Simulation summary

1. monoclinic HfO<sub>2</sub>, tungsten-vacancy pair (W<sub>Hf</sub>–V<sub>O</sub>), charge -2, spin 1, on the O site with 3 Hf at a mean 2.08 Å, about C1 symmetry, nucleus: Hf with 7 O at 2.05 to 2.26 Å, 3.73 Å from the atom with the most spin: hybrid DFT (HSE06) (remark: the ground state is unsure) N↑ − N↓ in the atom's Voronoi cell 0.010 electrons, d-orbital spin population in the atom's PAW sphere 0.009 electrons